Bi3TaO7 [C2221]
functional: r²SCAN
crystal density: 9.33 g/cm³
lab value: Bi3TaO7 (phase not stated): density 9.327 g/cm³ (from XRD lattice parameters)

Pd5Cu2Ag5 [C2/m]
functional: r²SCAN
volume-normalized absorption cross section of a small nanosphere in water (400–700 nm): 22 μm²/μm³
volume-normalized absorption cross section of a small nanosphere in water (700–1350 nm): 5.7 μm²/μm³

La2Pt3AuAl4 [P-4m2]
functional: r²SCAN
plasma energy: 4.46 eV
RMS Fermi velocity: 4.67 ×10⁵ m/s
ρ·λ: 12.5 ×10⁻¹⁶ Ω m²
minimum plasma energy ħω_p: 2.98 eV
maximum plasma frequency: 5.04 eV
resistivity–mean free path product along the best axis: 9.84 ×10⁻¹⁶ Ω m²

CrMnFe2 [F-43m]
functional: r²SCAN
G-modulus: 77.3 GPa
Young's modulus: 190 GPa
Poisson's coefficient ν: 0.23
crystal density: 7.33 g/cm³
bulk modulus of elasticity: 118 GPa
Ranganathan–Ostoja-Starzewski anisotropy index: 0.81

SrPd2Bi2 [P21/m]
functional: r2SCAN+rVV10
remark: metallic, and in good metals electrons carry most of the heat
charge-carrier thermal conductivity LσT at 300 K calculated with r²SCAN: 18 W m⁻¹ K⁻¹
ratio of bulk modulus to shear modulus: 4.51
longitudinal sound velocity: 3.20 km/s
speed of sound (transverse waves): 1.32 km/s
mean sound velocity v_m: 1.50 km/s
Debye temperature: 152 K
minimum lattice contribution to the thermal conductivity: 0.38 W m⁻¹ K⁻¹

PbMo2O5(SeO3)2 [P-1]
functional: r2SCAN+rVV10
distance between the nearest selenium and oxygen atoms: 1.66 angstrom
distance between the nearest molybdenum and oxygen atoms: 1.71 angstrom
distance between the nearest lead and oxygen atoms: 2.56 angstrom

YCu2In [P63/mmc]
functional: r²SCAN
optical reflectivity R at 450 nm: 45 %
optical reflectivity R at 550 nm: 43 %
optical reflectivity R at 633 nm: 38 %
optical reflectivity R at 650 nm: 37 %

NaLi2RhF6 [R3]
functional: r²SCAN
conduction-band density-of-states effective mass: 27 m_e
N_c at 300 K: 3.5e+21 per cm³
ΔE to next CB: 0.02 eV
m_h: 27 m_e
m_dh*: 42 m_e
effective valence band density of states (300 K): 6.8e+21 per cm³

CsLi2(OH)3 [P21/m]
functional: r²SCAN
ΔE_f: -1.58 eV atom⁻¹

Sc2TaAl9 [P4/mmm]
functional: r²SCAN
electric field gradient V_zz at Sc: 0.74 ×10²¹ V/m²
quadrupole asymmetry parameter for scandium: 0.00
modulus of the scandium nuclear quadrupole coupling e²Qq/h: 3.94 MHz
highest Sc NQR frequency: 0.845 MHz
electric field gradient V_zz at Ta: -7.76 ×10²¹ V/m²
quadrupole asymmetry parameter for tantalum: 0.00

Pt6AgSb [Fm-3m]
functional: r²SCAN
CIELAB lightness L*: 82
a* (CIELAB colour): -4
b* value: 2
chroma (C*_ab): 4

Hf2Mn17 [P1]
functional: r²SCAN
net spin moment: 0.00 μ_B/atom

Hf2Ni2Sn [P4/mbm]
functional: r²SCAN
N(E_F) with SOC: 0.37 per eV per atom

V6MoAl [Amm2]
functional: r²SCAN
G-modulus: 50.7 GPa
Young's modulus: 140 GPa
Poisson's coefficient ν: 0.38
crystal density: 6.49 g/cm³
bulk modulus of elasticity: 192 GPa
Ranganathan–Ostoja-Starzewski anisotropy index: 0.99

RbNiPuSe3 [P21/m]
functional: r2SCAN+rVV10
electric field gradient V_zz at Rb: -2.50 ×10²¹ V/m²
quadrupole asymmetry parameter for rubidium: 0.19
modulus of the rubidium nuclear quadrupole coupling e²Qq/h: 8.07 MHz
highest Rb NQR frequency: 4.06 MHz
electric field gradient V_zz at Ni: 4.44 ×10²¹ V/m²
quadrupole asymmetry parameter for nickel: 0.08

Hf3ZrPd2 [P4mm]
functional: r²SCAN
electric field gradient V_zz at Zr: 2.35 ×10²¹ V/m²
quadrupole asymmetry parameter for zirconium: 0.00
modulus of the zirconium nuclear quadrupole coupling e²Qq/h: 9.99 MHz
highest Zr NQR frequency: 3.00 MHz

MgZrWO6 [P42nm]
functional: r²SCAN
ΔE_f: -2.94 eV atom⁻¹

Y2MgCu2 [Cmmm]
functional: r²SCAN
worst-axis ρ_0λ: 34.4 ×10⁻¹⁶ Ω m²

NaTl3Mn2Cl9 [P-3m1]
functional: HSE
largest absolute integrated magnetization in any Mn atomic sphere: 4.17 μB

V6PtAs [Pm-3]
functional: r²SCAN
net spin moment: 0.00 μ_B/atom

Rb2HgO2 [I4/mmm]
functional: r²SCAN
electric field gradient V_zz at Rb: 5.31 ×10²¹ V/m²
quadrupole asymmetry parameter for rubidium: 0.00
modulus of the rubidium nuclear quadrupole coupling e²Qq/h: 17.2 MHz
highest Rb NQR frequency: 8.58 MHz
electric field gradient V_zz at O: 14.1 ×10²¹ V/m²
quadrupole asymmetry parameter for oxygen: 0.00

Pd5Ga [C2/m]
functional: r²SCAN
optical reflectivity R at 450 nm: 57 %
optical reflectivity R at 550 nm: 61 %
optical reflectivity R at 633 nm: 64 %
optical reflectivity R at 650 nm: 65 %

C12H10N2O7S2Zn2 [P-1]
functional: r2SCAN+rVV10
average Bader volume of N: 13.4 Å^3
average Bader volume of H: 5.0 Å^3
average Bader volume of Zn: 10.5 Å^3
average Bader volume of C: 9.8 Å^3
average Bader volume of O: 15.7 Å^3
average Bader volume of S: 13.0 Å^3

SrCu2P2 [P4/nmm]
functional: r²SCAN
volume-normalized absorption cross section of a small nanosphere in water (400–700 nm): 16 μm²/μm³
volume-normalized absorption cross section of a small nanosphere in water (700–1350 nm): 11 μm²/μm³